Calculated properties

orthorhombic SrHgTeS (space group Cmc2_1) by r²SCAN with independent particles and vdW-DF-cx's gap, where absorption reaches 1 per μm -> photon energy at which absorption reaches 1 per μm 0.74 eV
orthorhombic Na2PdSe2 (space group Cmc2_1), gap: own, wavelength: 2000, thickness: 500 by r²SCAN with independent particles and r²SCAN's gap, where absorption reaches 1 per μm (remark: by direct transitions alone, 0.51 eV above the indirect gap) -> photon energy at which absorption reaches 1 per μm 1.43 eV
monoclinic PdIBr (space group P2_1/c) by an independent-particle absorption spectrum (r²SCAN+rVV10, shifted to HSE06's gap) -> photon energy at which absorption reaches 1 per μm 1.63 eV, electronic permittivity by independent particles 10.38, spread of the onset of absorption between polarisations 0.27 eV, calculated height of the onset of absorption above the band gap 0.02 eV
cubic scandia (space group Ia-3), gap: HSE06, wavelength: 589, thickness: 500 by r²SCAN+rVV10 with independent particles and HSE06's gap, where absorption reaches 1 per μm (remark: 0.57 eV above the gap) -> photon energy at which absorption reaches 1 per μm 6.27 eV
tetragonal NaGaTe2 (space group I4/mcm) by r²SCAN+rVV10 with independent particles and HSE06's gap, where absorption reaches 1 per μm (remark: by direct transitions alone, 1.32 eV above the indirect gap) -> photon energy at which absorption reaches 1 per μm 2.18 eV
Cs2OsWO8 (space group I-42m), gap: own, wavelength: 589, thickness: 500 by r²SCAN with independent particles and r²SCAN's gap, where absorption reaches 1 per μm -> photon energy at which absorption reaches 1 per μm 1.23 eV
Na6Te5 (space group R-3m), gap: HSE06, wavelength: 589, thickness: 500 by r²SCAN with independent particles and HSE06's gap, where absorption reaches 1 per μm (remark: 0.76 eV above the gap) -> photon energy at which absorption reaches 1 per μm 1.37 eV
Na2CdTe2 (space group Ibam) by r²SCAN+rVV10 with independent particles and HSE06's gap, where absorption reaches 1 per μm -> photon energy at which absorption reaches 1 per μm 2.33 eV
rhombohedral Hg6TaTe4F9 (space group R3) by r²SCAN with independent particles and HSE06's gap, where absorption reaches 1 per μm -> photon energy at which absorption reaches 1 per μm 3.80 eV
triclinic Mo2Sb3O9(BO3) (space group P1) by r²SCAN with independent particles and HSE06's gap, where absorption reaches 1 per μm (remark: by direct transitions alone, 0.21 eV above the indirect gap) -> photon energy at which absorption reaches 1 per μm 3.29 eV
K5LiSb2 (space group P63/mmc), gap: HSE06, wavelength: 589, thickness: 50 by r²SCAN with independent particles and HSE06's gap, where absorption reaches 1 per μm (remark: by direct transitions alone, 0.30 eV above the indirect gap) -> photon energy at which absorption reaches 1 per μm 1.25 eV
monoclinic Sr(N3)Cl (space group P2_1/m), gap: HSE06, wavelength: 589, thickness: 500 by r²SCAN+rVV10 with independent particles and HSE06's gap, where absorption reaches 1 per μm (remark: by direct transitions alone, 0.21 eV above the indirect gap) -> photon energy at which absorption reaches 1 per μm 5.78 eV
MgGe2Se2 (space group P-3m1) by r²SCAN+rVV10 with independent particles and r²SCAN+rVV10's gap, where absorption reaches 1 per μm -> photon energy at which absorption reaches 1 per μm 0.23 eV
monoclinic W2O5Cl2 (space group C2/m) by an independent-particle absorption spectrum (r²SCAN+D4, shifted to HSE06's gap) (remark: by direct transitions alone, 0.07 eV above the indirect gap) -> photon energy at which absorption reaches 1 per μm 2.63 eV
rhombohedral Na4HgP2 (space group R-3m) by r²SCAN+rVV10 with independent particles and HSE06's gap, where absorption reaches 1 per μm (remark: by direct transitions alone, 0.48 eV above the indirect gap) -> photon energy at which absorption reaches 1 per μm 2.07 eV
tetragonal NaMgSb (space group P4/nmm) by r²SCAN+rVV10 with independent particles and HSE06's gap, where absorption reaches 1 per μm (remark: by direct transitions alone, 0.47 eV above the indirect gap) -> photon energy at which absorption reaches 1 per μm 2.06 eV